Relaxed structures from a DFT study of a Ga vacancy near the interface of pseudomorphic Al0.25Ga0.75N on GaN(0001)

They can include metastable forms and reference structures, such as a clean host or a free molecule. Learned potentials proposed many of the starting structures, and made any amorphous part.

A periodic cell (Al20Ga139N160, charge +1, net moment 2 μB), relaxed in r2SCAN:
319
Lattice="12.7344 0 0 0 11.0283 0 0 0 25.7721" pbc="T T T"
N 3.183 1.836 0.669
N 6.366 1.839 0.715
N 9.549 1.837 0.671
N 12.733 1.838 0.715
N 1.589 4.593 0.703
N 4.776 4.593 0.714
N 7.956 4.593 0.716
N 11.142 4.593 0.715
N 3.183 7.353 0.714
N 6.367 7.351 0.671
N 9.549 7.353 0.717
N 12.733 7.351 0.669
N 1.592 10.106 0.716
N 4.773 10.107 0.716
N 7.959 10.108 0.715
N 11.139 10.107 0.716
Ga 1.597 0.921 1.335
Ga 4.77 0.921 1.336
Ga 7.964 0.921 1.337
Ga 11.137 0.921 1.337
Ga 0.002 3.676 1.343
Ga 3.181 3.67 1.331
Ga 6.367 3.675 1.348
Ga 9.55 3.669 1.337
Ga 1.587 6.432 1.331
Ga 4.78 6.435 1.335
Ga 7.953 6.435 1.338
Ga 11.148 6.435 1.336
Ga 0 9.183 1.337
Ga 3.184 9.188 1.348
Ga 6.367 9.183 1.337
Ga 9.55 9.189 1.349
N 1.591 0.92 3.293
N 4.771 0.92 3.294
N 7.958 0.919 3.294
N 11.138 0.92 3.294
N 3.181 3.674 3.29
N 6.365 3.675 3.301
N 9.548 3.673 3.294
N 12.732 3.676 3.298
N 1.588 6.433 3.291
N 4.775 6.434 3.293
N 7.955 6.434 3.295
N 11.142 6.434 3.293
N 3.181 9.19 3.301
N 6.365 9.188 3.295
N 9.548 9.19 3.302
N 12.732 9.187 3.294
Ga 3.18 1.838 3.933
Ga 6.363 1.837 3.931
Ga 9.547 1.838 3.935
Ga 12.731 1.837 3.93
Ga 1.589 4.595 3.929
Ga 4.77 4.595 3.93
Ga 7.956 4.595 3.932
Ga 11.139 4.595 3.93
Ga 3.179 7.35 3.93
Ga 6.363 7.352 3.935
Ga 9.547 7.351 3.932
Ga 12.731 7.351 3.933
Ga 1.587 10.109 3.931
Ga 4.772 10.109 3.931
Ga 7.954 10.109 3.932
Ga 11.14 10.109 3.932
N -0.001 1.837 5.884
N 3.183 1.838 5.886
N 6.366 1.837 5.885
N 9.55 1.838 5.887
N 1.591 4.595 5.884
N 4.774 4.595 5.884
N 7.958 4.595 5.886
N 11.141 4.595 5.885
N -0.001 7.351 5.886
N 3.183 7.351 5.884
N 6.366 7.352 5.887
N 9.55 7.351 5.886
N 1.591 10.109 5.885
N 4.775 10.109 5.885
N 7.958 10.109 5.886
N 11.142 10.109 5.886
Ga 1.592 0.918 6.525
Ga 4.776 0.918 6.525
Ga 7.959 0.918 6.526
Ga 11.143 0.918 6.526
Ga 0.001 3.675 6.525
Ga 3.184 3.676 6.525
Ga 6.367 3.675 6.525
Ga 9.551 3.676 6.526
Ga 1.593 6.432 6.525
Ga 4.775 6.432 6.525
Ga 7.96 6.432 6.526
Ga 11.143 6.432 6.525
Ga 0 9.19 6.525
Ga 3.184 9.189 6.525
Ga 6.368 9.19 6.526
Ga 9.551 9.19 6.526
N 1.59 0.919 8.476
N 4.774 0.919 8.476
N 7.957 0.919 8.477
N 11.141 0.919 8.476
N 3.182 3.676 8.476
N 6.365 3.676 8.478
N 9.549 3.676 8.476
N 12.733 3.676 8.478
N 1.59 6.433 8.476
N 4.774 6.433 8.476
N 7.957 6.433 8.476
N 11.14 6.433 8.476
N 3.182 9.19 8.478
N 6.366 9.191 8.476
N 9.549 9.191 8.479
N 12.732 9.19 8.476
Ga 3.181 1.838 9.117
Ga 6.364 1.837 9.12
Ga 9.548 1.838 9.117
Ga 12.731 1.837 9.119
Ga 1.59 4.596 9.118
Ga 4.772 4.596 9.119
Ga 7.957 4.596 9.119
Ga 11.138 4.596 9.119
Ga 3.181 7.351 9.118
Ga 6.365 7.353 9.117
Ga 9.547 7.351 9.119
Ga 12.732 7.352 9.116
Ga 1.588 10.11 9.118
Ga 4.774 10.11 9.119
Ga 7.955 10.11 9.12
Ga 11.141 10.11 9.119
N -0.001 1.835 11.07
N 3.183 1.838 11.064
N 6.367 1.835 11.07
N 9.55 1.838 11.065
N 1.593 4.596 11.069
N 4.773 4.596 11.069
N 7.96 4.597 11.07
N 11.139 4.596 11.07
N 3.183 7.35 11.069
N -0.001 7.353 11.064
N 6.367 7.353 11.064
N 9.549 7.35 11.069
N 1.588 10.11 11.068
N 4.777 10.111 11.07
N 7.956 10.111 11.071
N 11.143 10.111 11.07
Ga 1.593 0.919 11.713
Ga 4.774 0.92 11.715
Ga 7.96 0.92 11.717
Ga 11.14 0.92 11.715
Ga 0 3.676 11.702
Ga 3.184 3.674 11.713
Ga 6.368 3.676 11.703
Ga 9.55 3.674 11.714
Ga 1.59 6.434 11.713
Ga 4.778 6.435 11.712
Ga 7.957 6.434 11.715
Ga 11.143 6.435 11.712
Ga 0 9.189 11.714
Ga 3.184 9.191 11.703
Ga 6.367 9.189 11.716
Ga 9.55 9.191 11.705
N -0.001 3.676 13.645
N 6.367 3.676 13.645
N 3.183 9.191 13.645
N 9.549 9.191 13.647
N 1.622 0.934 13.666
N 4.745 0.937 13.669
N 7.989 0.938 13.672
N 11.11 0.937 13.669
N 3.183 3.64 13.668
N 9.549 3.64 13.669
N 1.56 6.451 13.667
N 4.807 6.452 13.665
N 7.928 6.451 13.67
N 11.171 6.453 13.665
N 6.366 9.155 13.67
N 12.733 9.155 13.668
Ga 0 1.836 14.286
Al 3.182 1.836 14.274
Ga 6.365 1.839 14.293
Al 9.55 1.839 14.28
Ga 1.592 4.596 14.283
Ga 4.777 4.597 14.286
Ga 7.958 4.595 14.292
Ga 11.14 4.597 14.285
Ga 3.185 7.353 14.286
Al 6.367 7.353 14.277
Ga 9.549 7.354 14.291
Al 12.732 7.353 14.273
Ga 1.591 10.108 14.292
Ga 4.774 10.109 14.292
Ga 7.958 10.111 14.292
Ga 11.141 10.11 14.292
N 3.18 1.834 16.163
N 9.553 1.841 16.172
N 0.004 1.871 16.236
N 6.365 1.875 16.247
N 1.565 4.579 16.244
N 4.807 4.581 16.235
N 7.928 4.578 16.245
N 11.173 4.582 16.236
N 3.187 7.386 16.235
N 6.368 7.354 16.169
N 9.55 7.39 16.245
N 12.73 7.35 16.162
N 1.621 10.087 16.246
N 4.743 10.091 16.245
N 7.989 10.094 16.245
N 11.111 10.092 16.245
Al 0.007 3.68 16.828
Ga 3.177 3.673 16.842
Al 6.364 3.679 16.846
Ga 1.586 6.428 16.84
Ga 4.782 6.437 16.846
Ga 7.952 6.437 16.85
Ga 11.148 6.437 16.849
Al 3.183 9.185 16.847
Ga 6.367 9.184 16.85
Al 9.55 9.192 16.846
Ga 1.598 0.92 16.85
Ga 4.765 0.923 16.852
Ga 7.965 0.926 16.852
Ga 11.14 0.925 16.853
Ga 9.555 3.672 16.853
Ga 12.732 9.178 16.851
N 3.358 3.534 18.748
N 12.578 3.585 18.69
N 6.374 3.679 18.739
N 1.556 6.656 18.747
N 3.19 9.193 18.74
N 9.545 9.192 18.738
N 1.623 0.922 18.809
N 4.748 0.925 18.809
N 7.992 0.942 18.809
N 11.107 0.933 18.809
N 9.545 3.644 18.809
N 4.817 6.457 18.805
N 7.924 6.454 18.807
N 11.161 6.457 18.808
N 6.371 9.152 18.807
N 12.721 9.158 18.809
Ga 0.015 1.828 19.43
Al 3.175 1.8 19.428
Ga 6.364 1.847 19.411
Al 9.552 1.843 19.41
Ga 4.791 4.612 19.425
Ga 7.953 4.597 19.414
Ga 11.143 4.612 19.431
Ga 3.208 7.355 19.425
Al 6.372 7.355 19.412
Ga 9.541 7.363 19.414
Al 12.696 7.36 19.43
Ga 1.594 10.091 19.413
Ga 4.777 10.099 19.415
Ga 7.963 10.111 19.412
Ga 11.126 10.109 19.415
N 3.182 1.824 21.309
N 9.548 1.839 21.302
N 6.367 7.352 21.302
N 12.722 7.356 21.31
N 6.365 1.876 21.371
N 12.73 1.862 21.379
N 4.816 4.58 21.374
N 7.924 4.577 21.373
N 11.163 4.579 21.379
N 3.191 7.394 21.375
N 9.547 7.39 21.374
N 1.622 10.086 21.373
N 4.744 10.088 21.374
N 7.99 10.091 21.372
N 11.104 10.088 21.374
N 1.559 4.575 21.545
Ga 3.196 3.66 21.95
Ga 1.595 0.917 21.981
Ga 4.773 0.918 21.976
Ga 7.963 0.923 21.972
Ga 11.128 0.918 21.976
Al 6.369 3.675 21.975
Ga 9.543 3.667 21.976
Al 12.711 3.662 21.961
Ga 4.783 6.437 21.98
Ga 7.95 6.437 21.975
Ga 11.143 6.436 21.983
Ga 1.585 6.451 21.951
Al 3.184 9.192 21.976
Ga 6.368 9.181 21.975
Al 9.546 9.189 21.976
Ga 12.73 9.186 21.977
N 1.624 0.936 23.937
N 4.741 0.936 23.934
N 7.991 0.938 23.932
N 11.103 0.936 23.934
N 3.189 3.631 23.929
N 9.546 3.635 23.934
N 6.367 3.675 23.87
N 12.722 3.669 23.869
N 1.555 6.461 23.929
N 4.809 6.453 23.936
N 7.922 6.452 23.934
N 11.172 6.453 23.938
N 6.366 9.149 23.934
N 3.182 9.191 23.871
N 9.547 9.189 23.871
N 12.73 9.151 23.935
Al 3.183 1.836 24.538
Ga 6.365 1.841 24.531
Al 9.547 1.837 24.541
Ga 12.73 1.838 24.531
Ga 1.586 4.592 24.509
Ga 4.777 4.591 24.529
Ga 7.952 4.592 24.532
Ga 11.141 4.592 24.531
Ga 3.181 7.356 24.529
Al 6.365 7.351 24.542
Ga 9.546 7.356 24.533
Al 12.732 7.353 24.539
Ga 1.593 10.105 24.533
Ga 4.771 10.105 24.532
Ga 7.96 10.107 24.531
Ga 11.135 10.106 24.532

A periodic cell (Al20Ga139N160, charge -1), relaxed in r2SCAN:
319
Lattice="12.7344 0 0 0 11.0283 0 0 0 25.7721" pbc="T T T"
N 0 1.836 0.717
N 3.185 1.833 0.672
N 6.368 1.839 0.717
N 9.55 1.837 0.67
N 1.591 4.592 0.696
N 4.78 4.594 0.718
N 7.958 4.593 0.717
N 11.143 4.594 0.717
N 3.186 7.353 0.715
N 6.369 7.351 0.672
N 9.55 7.354 0.717
N 12.732 7.352 0.67
N 1.594 10.105 0.716
N 4.775 10.106 0.717
N 7.961 10.108 0.717
N 11.14 10.107 0.716
Ga 1.597 0.919 1.334
Ga 4.771 0.92 1.336
Ga 7.964 0.921 1.337
Ga 11.137 0.921 1.336
Ga 0.005 3.677 1.337
Ga 3.18 3.671 1.324
Ga 6.367 3.675 1.348
Ga 9.551 3.669 1.336
Ga 1.587 6.43 1.324
Ga 4.78 6.435 1.335
Ga 7.954 6.435 1.337
Ga 11.148 6.435 1.335
Ga 0 9.183 1.335
Ga 3.183 9.188 1.347
Ga 6.367 9.183 1.337
Ga 9.551 9.189 1.348
N 1.593 0.919 3.294
N 4.774 0.919 3.295
N 7.96 0.919 3.295
N 11.14 0.919 3.295
N 0 3.676 3.296
N 3.183 3.673 3.289
N 6.367 3.675 3.303
N 9.55 3.673 3.295
N 1.589 6.433 3.288
N 4.777 6.434 3.294
N 7.957 6.433 3.296
N 11.144 6.434 3.294
N -0.001 9.187 3.294
N 3.183 9.189 3.302
N 6.367 9.187 3.295
N 9.55 9.189 3.303
Ga 0 1.838 3.926
Ga 3.183 1.838 3.93
Ga 6.367 1.836 3.93
Ga 9.55 1.837 3.933
Ga 1.593 4.595 3.925
Ga 4.773 4.594 3.926
Ga 7.96 4.595 3.93
Ga 11.143 4.594 3.927
Ga 3.182 7.349 3.926
Ga 0.001 7.35 3.93
Ga 6.366 7.351 3.933
Ga 9.551 7.35 3.93
Ga 1.591 10.109 3.928
Ga 4.776 10.109 3.929
Ga 7.958 10.109 3.93
Ga 11.143 10.109 3.929
N -0.001 1.837 5.884
N 3.183 1.838 5.886
N 6.367 1.837 5.886
N 9.55 1.837 5.888
N 1.591 4.595 5.883
N 4.774 4.595 5.884
N 7.959 4.595 5.886
N 11.142 4.595 5.884
N -0.001 7.351 5.885
N 3.183 7.351 5.884
N 6.366 7.352 5.888
N 9.55 7.352 5.886
N 1.591 10.109 5.885
N 4.775 10.109 5.886
N 7.958 10.109 5.886
N 11.142 10.109 5.886
Ga 1.591 0.919 6.521
Ga 4.774 0.918 6.523
Ga 7.957 0.918 6.524
Ga 11.142 0.918 6.522
Ga -0.001 3.676 6.521
Ga 3.182 3.676 6.521
Ga 6.366 3.676 6.522
Ga 9.55 3.676 6.523
Ga 1.591 6.432 6.521
Ga 4.774 6.432 6.522
Ga 7.958 6.433 6.523
Ga 11.142 6.432 6.521
Ga -0.001 9.19 6.521
Ga 3.183 9.189 6.522
Ga 6.366 9.19 6.524
Ga 9.55 9.19 6.523
N 1.59 0.919 8.475
N 4.774 0.919 8.476
N 7.957 0.919 8.477
N 11.141 0.919 8.476
N 3.182 3.676 8.474
N 6.366 3.676 8.478
N 9.549 3.676 8.476
N 12.733 3.676 8.476
N 1.591 6.433 8.474
N 4.774 6.433 8.475
N 7.957 6.433 8.476
N 11.141 6.433 8.475
N 3.182 9.19 8.477
N 6.366 9.191 8.477
N 9.549 9.191 8.479
N 12.732 9.19 8.475
Ga 3.182 1.838 9.114
Ga 6.365 1.837 9.117
Ga 9.549 1.838 9.114
Ga 12.733 1.837 9.116
Ga 1.592 4.596 9.115
Ga 4.773 4.595 9.116
Ga 7.958 4.596 9.117
Ga 11.14 4.596 9.116
Ga -0.001 7.352 9.113
Ga 3.182 7.351 9.116
Ga 6.365 7.352 9.114
Ga 9.549 7.351 9.116
Ga 1.589 10.11 9.115
Ga 4.775 10.11 9.117
Ga 7.956 10.11 9.118
Ga 11.142 10.11 9.116
N 3.182 1.838 11.062
N 6.365 1.836 11.07
N 9.548 1.838 11.064
N 12.732 1.835 11.068
N 1.593 4.596 11.066
N 4.771 4.596 11.068
N 7.959 4.597 11.069
N 11.138 4.596 11.067
N 3.182 7.35 11.068
N -0.001 7.353 11.062
N 6.366 7.353 11.064
N 9.547 7.351 11.068
N 1.588 10.11 11.066
N 4.776 10.111 11.07
N 7.954 10.112 11.071
N 11.143 10.111 11.069
Ga 1.592 0.919 11.712
Ga 4.772 0.92 11.715
Ga 7.958 0.921 11.716
Ga 11.139 0.92 11.713
Ga -0.001 3.677 11.701
Ga 3.181 3.675 11.713
Ga 6.365 3.676 11.704
Ga 9.548 3.675 11.713
Ga 1.588 6.433 11.713
Ga 4.775 6.434 11.712
Ga 7.955 6.435 11.714
Ga 11.142 6.436 11.709
Ga 3.181 9.19 11.703
Ga 6.365 9.189 11.715
Ga 9.549 9.191 11.704
Ga 12.733 9.189 11.713
N 6.364 3.676 13.645
N 12.733 3.677 13.642
N 3.18 9.191 13.644
N 9.547 9.192 13.646
N 1.622 0.935 13.663
N 4.742 0.937 13.669
N 7.987 0.939 13.672
N 11.107 0.938 13.667
N 3.181 3.64 13.665
N 9.546 3.641 13.666
N 1.558 6.45 13.665
N 4.806 6.452 13.664
N 7.925 6.452 13.669
N 11.169 6.455 13.659
N 6.364 9.155 13.67
N 12.732 9.156 13.666
Ga 0 1.838 14.288
Al 3.179 1.839 14.28
Ga 6.362 1.84 14.297
Al 9.55 1.841 14.282
Ga 1.591 4.595 14.299
Ga 4.771 4.596 14.294
Ga 7.956 4.595 14.294
Ga 11.14 4.599 14.284
Ga 3.181 7.351 14.292
Al 6.364 7.352 14.28
Ga 9.549 7.354 14.293
Al 12.731 7.352 14.276
Ga 1.589 10.108 14.296
Ga 4.77 10.109 14.295
Ga 7.956 10.111 14.294
Ga 11.141 10.111 14.296
N 3.177 1.835 16.162
N 9.55 1.843 16.172
N 0.002 1.869 16.229
N 6.361 1.876 16.249
N 1.56 4.578 16.245
N 4.805 4.582 16.236
N 7.925 4.579 16.244
N 11.165 4.588 16.225
N 3.187 7.386 16.233
N 6.366 7.355 16.169
N 9.545 7.393 16.244
N 12.724 7.353 16.156
N 1.619 10.086 16.248
N 4.74 10.091 16.246
N 7.986 10.096 16.247
N 11.107 10.095 16.245
Al 9.548 9.194 16.849
Ga 1.596 0.924 16.856
Ga 4.756 0.927 16.86
Ga 7.964 0.929 16.856
Ga 11.142 0.93 16.861
Ga 3.17 3.674 16.889
Al 6.358 3.681 16.853
Ga 9.556 3.677 16.858
Al 12.73 3.681 16.853
Ga 1.579 6.428 16.88
Ga 4.775 6.435 16.853
Ga 7.95 6.438 16.853
Ga 11.149 6.439 16.852
Al 3.178 9.181 16.854
Ga 6.363 9.184 16.854
Ga 12.73 9.174 16.86
N 12.561 3.59 18.676
N 6.388 3.68 18.744
N 1.546 6.652 18.748
N 3.194 9.198 18.743
N 9.541 9.192 18.74
N 1.622 0.928 18.81
N 4.75 0.914 18.814
N 7.991 0.941 18.812
N 11.099 0.931 18.812
N 3.369 3.527 18.765
N 9.535 3.648 18.811
N 4.815 6.455 18.808
N 7.924 6.457 18.81
N 11.161 6.462 18.807
N 6.373 9.148 18.81
N 12.708 9.173 18.813
Al 3.18 1.824 19.425
Ga 6.36 1.848 19.411
Al 9.554 1.848 19.411
Ga 0.015 1.867 19.417
Ga 4.767 4.597 19.423
Ga 7.954 4.601 19.42
Ga 11.171 4.606 19.42
Ga 3.171 7.332 19.415
Al 6.365 7.35 19.414
Ga 9.547 7.362 19.414
Al 12.724 7.357 19.415
Ga 1.591 10.097 19.41
Ga 4.774 10.091 19.421
Ga 7.963 10.11 19.414
Ga 11.125 10.114 19.418
N 3.189 1.822 21.314
N 9.55 1.841 21.303
N 6.369 7.351 21.305
N 12.727 7.357 21.307
N -0.001 1.867 21.377
N 6.368 1.876 21.374
N 4.822 4.578 21.379
N 7.928 4.579 21.379
N 11.17 4.58 21.379
N 3.192 7.393 21.375
N 9.549 7.391 21.376
N 1.624 10.086 21.374
N 4.747 10.085 21.379
N 7.991 10.091 21.375
N 11.104 10.09 21.378
N 1.573 4.569 21.569
Ga 3.182 3.67 21.948
Ga 1.588 6.42 21.937
Ga 1.597 0.922 21.974
Ga 4.771 0.919 21.976
Ga 7.966 0.925 21.972
Ga 11.137 0.923 21.971
Al 0.006 3.676 21.957
Al 6.37 3.676 21.976
Ga 9.554 3.672 21.973
Ga 4.779 6.434 21.975
Ga 7.953 6.437 21.976
Ga 11.152 6.436 21.975
Ga -0.001 9.181 21.972
Al 3.183 9.186 21.973
Ga 6.369 9.18 21.976
Al 9.55 9.19 21.977
N 1.627 0.936 23.937
N 4.746 0.933 23.937
N 7.995 0.938 23.933
N 11.104 0.936 23.934
N 3.204 3.624 23.944
N 9.548 3.635 23.935
N 6.373 3.674 23.873
N 12.717 3.665 23.877
N 1.557 6.468 23.936
N 4.813 6.452 23.937
N 7.925 6.452 23.937
N 11.175 6.454 23.937
N 6.37 9.147 23.936
N 3.185 9.191 23.871
N 9.549 9.188 23.873
N 12.732 9.153 23.935
Ga -0.001 1.839 24.53
Al 3.188 1.834 24.54
Ga 6.368 1.841 24.532
Al 9.551 1.838 24.54
Ga 1.591 4.591 24.486
Ga 4.781 4.589 24.53
Ga 7.956 4.591 24.532
Ga 11.145 4.591 24.531
Al 6.367 7.35 24.543
Al 0.001 7.353 24.537
Ga 3.182 7.355 24.527
Ga 9.551 7.355 24.533
Ga 1.596 10.105 24.529
Ga 4.773 10.104 24.532
Ga 7.963 10.107 24.532
Ga 11.138 10.107 24.53

A periodic cell (Al20Ga139N160, charge +1, net moment 2 μB), relaxed in r2SCAN:
319
Lattice="12.7344 0 0 0 11.0283 0 0 0 25.7721" pbc="T T T"
N 3.164 1.838 0.635
N 12.721 7.338 0.65
N 6.346 1.83 0.702
N 9.531 1.827 0.67
N 12.715 1.831 0.704
N 1.569 4.584 0.686
N 4.747 4.581 0.674
N 7.933 4.585 0.709
N 11.124 4.584 0.708
N 3.158 7.34 0.686
N 6.344 7.341 0.656
N 9.531 7.344 0.712
N 1.577 10.097 0.705
N 4.752 10.098 0.699
N 7.941 10.098 0.71
N 11.125 10.095 0.714
Ga 1.583 0.916 1.327
Ga 4.747 0.915 1.325
Ga 7.942 0.913 1.34
Ga 11.119 0.912 1.341
Ga 3.162 3.662 1.328
Ga 6.339 3.668 1.338
Ga 9.527 3.661 1.339
Ga 12.715 3.667 1.346
Ga 1.568 6.423 1.333
Ga 4.757 6.421 1.322
Ga 7.931 6.427 1.339
Ga 11.131 6.428 1.336
Ga 3.166 9.176 1.342
Ga 6.346 9.175 1.334
Ga 12.72 9.171 1.337
Ga 9.531 9.181 1.354
N 1.583 0.915 3.282
N 4.759 0.915 3.281
N 7.947 0.915 3.292
N 11.13 0.915 3.292
N 3.17 3.669 3.281
N 6.351 3.672 3.289
N 9.538 3.67 3.291
N 12.723 3.672 3.294
N 1.578 6.427 3.284
N 4.763 6.427 3.278
N 7.944 6.43 3.29
N 11.134 6.43 3.289
N 3.172 9.182 3.291
N 6.354 9.183 3.287
N 9.539 9.185 3.301
N 12.724 9.181 3.289
Ga 3.172 1.834 3.93
Ga 6.353 1.833 3.926
Ga 9.54 1.833 3.935
Ga 12.725 1.832 3.929
Ga 1.581 4.59 3.93
Ga 4.761 4.591 3.927
Ga 7.946 4.59 3.928
Ga 11.131 4.591 3.931
Ga 3.173 7.345 3.927
Ga 6.353 7.347 3.93
Ga 9.54 7.346 3.932
Ga 12.725 7.346 3.935
Ga 1.581 10.105 3.927
Ga 4.764 10.106 3.925
Ga 7.946 10.105 3.932
Ga 11.134 10.104 3.933
N 3.179 1.838 5.883
N 6.363 1.838 5.882
N 9.548 1.838 5.888
N 12.732 1.838 5.884
N 1.589 4.595 5.884
N 4.77 4.595 5.882
N 7.956 4.594 5.884
N 11.14 4.595 5.886
N 3.179 7.351 5.882
N 6.362 7.351 5.884
N 9.549 7.351 5.887
N 12.732 7.352 5.888
N 1.588 10.11 5.883
N 4.771 10.11 5.881
N 7.956 10.109 5.886
N 11.141 10.109 5.887
Ga 1.589 0.919 6.523
Ga 4.772 0.919 6.52
Ga 7.956 0.919 6.522
Ga 11.141 0.919 6.525
Ga 3.18 3.676 6.522
Ga 6.364 3.676 6.521
Ga 9.548 3.676 6.524
Ga 12.732 3.676 6.524
Ga 1.589 6.433 6.524
Ga 4.771 6.433 6.521
Ga 7.957 6.432 6.522
Ga 11.14 6.432 6.526
Ga 3.18 9.19 6.521
Ga 6.364 9.191 6.52
Ga 9.549 9.19 6.525
Ga 12.732 9.191 6.525
N 1.595 0.924 8.48
N 4.779 0.924 8.476
N 7.966 0.924 8.479
N 11.149 0.924 8.482
N 0.005 3.681 8.483
N 3.187 3.681 8.479
N 6.373 3.681 8.479
N 9.558 3.681 8.481
N 1.596 6.437 8.482
N 4.779 6.437 8.478
N 7.966 6.437 8.479
N 11.148 6.437 8.483
N 0.004 9.194 8.483
N 3.186 9.195 8.48
N 6.372 9.195 8.476
N 9.557 9.194 8.484
Ga 0.005 1.843 9.119
Ga 3.188 1.842 9.114
Ga 6.373 1.841 9.112
Ga 9.558 1.843 9.117
Ga 1.598 4.6 9.117
Ga 4.78 4.599 9.113
Ga 7.968 4.6 9.115
Ga 11.148 4.6 9.12
Ga 0.005 7.357 9.118
Ga 3.188 7.356 9.114
Ga 6.374 7.357 9.108
Ga 9.558 7.356 9.117
Ga 1.595 10.116 9.117
Ga 4.782 10.115 9.111
Ga 7.964 10.115 9.114
Ga 11.15 10.117 9.119
N 0.013 1.85 11.08
N 3.193 1.847 11.071
N 6.382 1.843 11.07
N 9.568 1.848 11.077
N 1.607 4.606 11.079
N 4.787 4.603 11.072
N 7.98 4.603 11.075
N 11.157 4.605 11.083
N 0.012 7.361 11.079
N 3.195 7.359 11.076
N 6.383 7.361 11.064
N 9.568 7.358 11.079
N 1.599 10.123 11.078
N 4.79 10.12 11.069
N 7.971 10.12 11.072
N 11.159 10.125 11.081
Ga 1.602 0.934 11.718
Ga 4.788 0.93 11.705
Ga 7.976 0.93 11.709
Ga 11.159 0.934 11.723
Ga 0.016 3.687 11.711
Ga 3.198 3.683 11.71
Ga 6.384 3.683 11.694
Ga 9.569 3.684 11.719
Ga 1.604 6.442 11.711
Ga 4.794 6.442 11.7
Ga 7.973 6.442 11.706
Ga 11.158 6.439 11.72
Ga 0.012 9.199 11.713
Ga 3.196 9.204 11.691
Ga 6.381 9.198 11.703
Ga 9.565 9.201 11.7
N 6.393 3.687 13.642
N 3.2 9.21 13.645
N 1.631 0.957 13.686
N 4.764 0.951 13.665
N 8.014 0.951 13.673
N 11.144 0.96 13.695
N 0.03 3.696 13.67
N 3.202 3.654 13.676
N 9.584 3.656 13.689
N 1.582 6.463 13.688
N 4.83 6.463 13.663
N 7.951 6.462 13.669
N 11.196 6.456 13.694
N 0.017 9.166 13.683
N 6.387 9.167 13.666
N 9.574 9.205 13.653
Al 3.205 1.85 14.276
Ga 0.025 1.872 14.327
Ga 6.387 1.85 14.282
Al 9.573 1.851 14.282
Ga 1.624 4.605 14.299
Ga 4.802 4.603 14.28
Ga 7.982 4.606 14.283
Ga 11.177 4.6 14.319
Al 0.019 7.366 14.269
Ga 3.216 7.372 14.253
Al 6.391 7.365 14.262
Ga 9.568 7.367 14.283
Ga 1.609 10.129 14.284
Ga 4.798 10.126 14.277
Ga 7.977 10.123 14.282
Ga 11.161 10.129 14.291
N 3.203 1.842 16.158
N 6.39 1.883 16.239
N 9.578 1.851 16.18
N 4.845 4.591 16.224
N 7.965 4.588 16.242
N 0.025 7.367 16.194
N 3.227 7.415 16.233
N 6.397 7.365 16.158
N 9.576 7.405 16.245
N 1.638 10.109 16.246
N 4.768 10.101 16.234
N 8.011 10.104 16.241
N 0.036 1.946 16.32
N 1.615 4.619 16.293
N 11.234 4.582 16.307
N 11.137 10.12 16.257
Ga 4.789 0.935 16.843
Ga 7.984 0.934 16.845
Al 6.395 3.684 16.839
Ga 4.823 6.433 16.819
Ga 7.974 6.444 16.837
Ga 11.155 6.448 16.844
Ga 1.642 6.473 16.753
Ga 0.02 9.212 16.844
Al 3.207 9.22 16.824
Ga 6.388 9.193 16.836
Al 9.57 9.211 16.839
Ga 1.63 0.945 16.855
Ga 11.167 0.957 16.864
Al 0.091 3.749 16.948
Ga 3.241 3.667 16.913
Ga 9.578 3.677 16.852
N 6.417 3.678 18.726
N 3.189 9.193 18.718
N 9.566 9.207 18.733
N 1.64 0.925 18.81
N 4.775 0.891 18.797
N 8.014 0.94 18.803
N 11.155 0.981 18.825
N 3.33 3.539 18.77
N 9.58 3.638 18.811
N 4.819 6.444 18.777
N 7.938 6.45 18.797
N 11.165 6.454 18.803
N 0.008 9.145 18.804
N 6.387 9.136 18.795
N 0.14 3.808 18.999
Al 3.219 1.834 19.377
Ga 6.372 1.847 19.392
Al 9.562 1.84 19.419
Ga 4.767 4.554 19.369
Ga 7.96 4.589 19.409
Al 6.38 7.344 19.398
Ga 3.263 7.388 19.376
Ga 9.527 7.382 19.41
Al 12.626 7.39 19.441
Ga 1.608 10.104 19.411
Ga 4.802 10.095 19.405
Ga 7.967 10.113 19.406
Ga 11.138 10.133 19.414
Ga 0.066 1.839 19.476
Ga 11.096 4.626 19.467
N 1.01 4.759 19.698
N 1.327 4.533 21.096
N 3.158 1.794 21.273
N 9.529 1.825 21.305
N 4.771 4.566 21.337
N 3.137 7.349 21.309
N 6.343 7.338 21.284
N 12.7 7.343 21.284
N 12.703 1.827 21.405
N 6.345 1.862 21.354
N 7.889 4.568 21.364
N 11.096 4.57 21.396
N 9.525 7.383 21.363
N 1.606 10.068 21.36
N 4.722 10.06 21.358
N 7.973 10.079 21.362
N 11.09 10.071 21.364
Ga 3.142 3.634 21.828
Ga 1.535 6.406 21.907
Ga 4.763 6.409 21.949
Ga 1.587 0.896 21.983
Ga 4.753 0.902 21.96
Ga 7.937 0.91 21.971
Ga 11.096 0.891 21.991
Ga 9.485 3.648 21.995
Al 12.613 3.614 21.974
Al 6.329 3.66 21.958
Ga 7.924 6.423 21.974
Ga 11.102 6.425 21.994
Al 3.159 9.17 21.958
Ga 6.351 9.166 21.971
Al 9.525 9.18 21.977
Ga 12.716 9.184 21.98
N 3.122 3.633 23.82
N 6.332 3.663 23.849
N 12.701 3.662 23.844
N 3.158 9.165 23.844
N 1.602 0.917 23.926
N 4.714 0.925 23.912
N 7.968 0.926 23.924
N 11.079 0.921 23.937
N 9.515 3.621 23.939
N 1.526 6.418 23.858
N 4.781 6.443 23.899
N 7.898 6.441 23.923
N 11.149 6.443 23.93
N 6.345 9.137 23.921
N 12.713 9.132 23.922
N 9.528 9.178 23.864
Al 3.155 1.835 24.506
Ga 6.34 1.83 24.526
Ga 12.71 1.822 24.531
Ga 1.557 4.572 24.512
Ga 4.732 4.576 24.489
Ga 7.917 4.581 24.536
Ga 11.112 4.58 24.537
Ga 3.155 7.333 24.509
Al 6.34 7.34 24.534
Ga 9.52 7.348 24.54
Al 12.713 7.333 24.528
Ga 1.578 10.087 24.532
Ga 4.747 10.092 24.523
Ga 7.938 10.096 24.534
Ga 11.115 10.089 24.542
Al 9.521 1.822 24.551
